formula  method  remark  result  expt.
Zn0.8125Cd0.1875Se/In0.3125Ga0.6875As0.625P0.375 on Ge(110)  HSE06 + spin-orbit coupling  -  VBO (first layer − the second layer) -0.774 eV; calculated energy gap of the first layer 2.072 eV; calculated energy gap of the second layer 1.341 eV  -
junction between Ga0.8125Al0.1875N and AlN, (0001) orientation, at the in-plane lattice constant of Al0.3125Ga0.6875N  HSE06 + spin-orbit coupling  this method failed a lab check: barrier for holes  VBO (first layer − the second layer) 0.469 eV  -
film of CrB on c-BN(110)  r2SCAN with HSE06 band edges  this method failed its lab check  Schottky barrier Φ_n 3.01 eV; Schottky barrier Φ_p 2.77 eV  -
Rb2P3(001) (Fmmm) on a ZrO2(11-1) (P2_1/c) substrate  r2SCAN+rVV10  -  work of separation W_sep 0.24 J/m^2; minimum distance across the interface d_min 2.85 angstrom; interfacial dipole energy -1.51 eV  -
YSi2(001) (I4_1/amd) on a VB2(10-11) (P6/mmm) substrate  r2SCAN+rVV10  -  work of separation W_sep 2.41 J/m^2; minimum distance across the interface d_min 2.03 angstrom; V_CPD -0.22 eV  -
junction between β-In0.5Al0.5GaO3 and β-Ga1.25Al0.75O3, (010) orientation, at the in-plane lattice constant of β-Ga2O3  a dielectric-dependent hybrid + spin-orbit coupling  this method failed a lab check: barrier for holes  VBO (first layer − the second layer) 0.212 eV  -
Fm-3m VH2(110) on Pnma MoO3(100)  r2SCAN+rVV10  this method failed a lab check: work of separation  work of separation W_sep 1.85 J/m^2  -
SnO2/4H-SiC gate stack  r2SCAN with hybrid band edges  a learned potential made the glass; this method failed a lab check: barrier for electrons  ΔE_c (insulator relative to the semiconductor) -2.312 eV  -
Co(0001) (P6_3/mmc) on an InN(0001)A (P6_3mc) substrate  r2SCAN+rVV10  this method failed a lab check: work of separation  work of separation W_sep 3.06 J/m^2  -
InAs(110) (F-43m) covered by GaSb(110) (F-43m)  HSE06  this method missed its lab check  CBO (film − the substrate) 0.97 eV  the interface of GaSb with InAs: conduction band offset 0.88 eV (in size)
Fm-3m Li2Te(111) on P21/m In6S7(001)  r2SCAN+rVV10  -  work of separation W_sep 0.31 J/m^2; minimum distance across the interface d_min 2.42 angstrom; interfacial dipole energy -0.61 eV  -
bilayer GeAs2  r2SCAN+rVV10  this method failed a lab check: normal stiffness  normal stiffness 50.1 GPa/nm  -
Si2N2O(110)–Pt3Sn(111) interface  r2SCAN+rVV10  this method failed its lab check  work of separation W_sep 1.99 J/m^2; work of adhesion (limited to the metal's work of cohesion) 1.99 J/m^2  -
Fm-3m Ag(111) on Pbca HfO2(011)  r2SCAN+rVV10 with HSE06 band edges  this method failed a lab check: a barrier's change between two metals on one substrate  Schottky barrier Φ_n 2.44 eV; Schottky barrier Φ_p 3.57 eV  -
PtSTe/phosphorene van der Waals heterostructure  r2SCAN+rVV10 with HSE06 band edges  this method failed a lab check: barrier for holes  VBO (bottom layer − the top layer) -0.312 eV  -
film of TaAl3 on InGaAs2(001)  r2SCAN  -  interfacial energy 1.19 J/m^2  -